{"compound": "Si(111), with one H on each top Si atom", "system": "etch step H(g) → H (on the site's own Si), with the surface's Si-Si (the named bond) parted, which frees SiH2(OH)2 (the first reaction of H• near the Si-Si back bond of (*Si)SiH(OH)2), 1.15 nm² cell", "method": "r2SCAN+rVV10", "remark": "its electronic state is in doubt", "new Si–H bond length in the product [Å]": 1.48}